Crystal & Space group & Functional & Remark & Result & expt. \\
\hline
Mg3Fe9Cr4O24 & P1 & DFT-HSE06 & - & HSE06 band gap 2.10 eV & - \\
tetragonal Ag$_4$VO$_4$Cl & P4/nmm, no. 129 & DFT-r2SCAN & - & E$_{form}$ -1.01 eV per atom & - \\
Sc3Ni2In4 & P-6 & DFT-r2SCAN & - & K$_0$ 92 GPa & - \\
rhombohedral YU$_2$S$_2$ & R$\bar{3}$m, no. 166 & DFT-r2SCAN & - & E$_{form}$ -1.60 eV per atom & - \\
SrCaTb3Si3 & P-31m & DFT-r2SCAN & - & volume 26.7 Å3/atom & - \\
tetragonal Li$_2$InGaTe$_4$ & I$\bar{4}$, no. 82 & DFT-r2SCAN & - & density ρ 4.64 g/cc; energy above the lowest-energy combination of other phases 1 meV per atom; cohesive energy per atom 2.95 eV per atom & - \\
hexagonal Zn$_2$InAlO$_5$ & P6$_3$mc, no. 186 & DFT-r2SCAN & - & computed E$_g$ 1.96 eV & - \\
tetragonal La$_2$MgGa$_2$ & P4/mbm, no. 127 & DFT-r2SCAN & - & E$_{form}$ -0.55 eV per atom & - \\
CuTe & P21/c & r2SCAN+rVV10 & - & density ρ 6.80 g/cc; energy above the lowest-energy combination of other phases 59 meV per atom; cohesive energy per atom 3.33 eV per atom; density of states at the Fermi level 0.11 per eV per atom & CuTe (Pmmn): cohesive energy 578 kJ/mol (heats of formation); CuTe (orthorhombic, Pmmn): density 7.09 g/cm³ (298 K) \\
monoclinic Lu$_2$MgHfO$_6$ & P2$_1$/c, no. 14 & r2SCANh & - & net spin moment 0.00 Bohr magnetons per atom & - \\
tetragonal Hf$_2$ZrNi$_9$ & P4/mmm, no. 123 & DFT-r2SCAN & - & computed E$_g$ 0.00 eV & - \\
rhombohedral NbPSe$_3$ & R$\bar{3}$, no. 148 & DFT-r2SCAN & - & E$_{form}$ -0.38 eV per atom & - \\
chalcopyrite lithium indium telluride & I$\bar{4}$2d, no. 122 & DFT-PBE & - & density ρ 4.59 g/cc; energy above the lowest-energy combination of other phases -47 meV per atom; cohesive energy per atom 2.82 eV per atom & density 4.87 g/cm³ (tetragonal) \\
cubic Re$_6$Co$_{16}$Si$_7$ & Fm$\bar{3}$m, no. 225 & DFT-r2SCAN & the magnetic order is undecided & net spin moment 0.57 Bohr magnetons per atom & - \\
tetragonal CePt$_4$Al$_4$ & P4/nmm, no. 129 & the free ion's multiplets & - & free-ion μ$_{eff}$ of the f ion at 300 K 2.6 Bohr magnetons & - \\
monoclinic Na$_2$BiSb & P2$_1$/c, no. 14 & r2SCAN with spin-orbit coupling & - & r²SCAN band gap including spin–orbit coupling 0.43 eV & - \\